First-principles data

When Sc5Cu9Se12 (P31m, #157) (temperature: 300, bands: hse06, carriers: electrons, doping: 19) is calculated with perturbation theory (r²SCAN), the electronic permittivity, as AMSET was given it is 11.5.
When rhombohedral BN (temperature: 300, bands: hse06, carriers: holes, doping: 19) is calculated with perturbation theory (r²SCAN), the electronic permittivity, as AMSET was given it is 3.9.